When monoclinic TaNb2Te6H3 (space group Cm) is calculated with r2SCAN+D3(BJ), the energy of formation is -0.5 eV/atom.

We ran DFT-PBEsol on rhombohedral In5P2AsSb2 (space group R3m) and found that its energy of formation is -0.1 eV/atom.